DFT results

Compound	Symmetry	Case	Functional	DOS within ~0.4 eV of EF [states/eV per atom]
cubic MgNi2Al	Fm-3m, no. 225	neutral C interstitial (C(i)), 32-atom cell	PBEsol	0.475